## Al3P2Bi (P-4m2)
DFT-HSE06 results
electron effective mass: 0.40 m_0

## TiGeP2O (Cc)
DFT-PBEsol results
remark: doubtful: the gap is so narrow that the bands may be inverted
electron effective mass: 0.49 m_0

## Sn2PtS3Se3 (P3m1)
r2SCAN+D3(BJ) results
electron effective mass: 0.43 m_0

## ordered LiAlSe0.5S1.5 (C2)
optB88-vdW+U results
electron effective mass: 0.43 m_0

## ordered AlP0.75As0.25 (P3m1)
PBEsol+D3(BJ) results
electron effective mass: 0.33 m_0

## ordered Hf0.25Zr0.75O2 (P1)
DFT-PBEsol results
electron effective mass: 1.39 m_0

## BaGaSb (P3m1)
mTASK results
electron effective mass: 0.22 m_0

## Cd5ZnTe3SSe2 (Cm)
DFT (LDA) results
remark: doubtful: the gap is so narrow that the bands may be inverted
electron effective mass: 0.04 m_0

## RbAgSb2S4 (C2)
DFT-PBEsol results
electron effective mass: 0.39 m_0

## Ba2SeF2 (I4/mmm)
DFT-HSE06 results
electron effective mass: 0.82 m_0

## Pb2CdSSe2 (Imm2)
WC results
remark: doubtful: the gap is so narrow that the bands may be inverted
electron effective mass: 0.17 m_0

## MgPb2S3 (Immm)
DFT-HSE06 results
electron effective mass: 0.26 m_0

## Sn6SeTe5 (C2/m)
TASK results
remark: doubtful: the gap is so narrow that the bands may be inverted
electron effective mass: 0.12 m_0

## Li2CaGeSe2S2 (Fmm2)
r2SCAN+SOC results
electron effective mass: 0.43 m_0

## Au2CaSnSe2Te2 (C2)
LMBJ results
electron effective mass: 0.85 m_0

## RhClIBr (C2)
r2SCAN+D3(BJ) results
electron effective mass: 1.17 m_0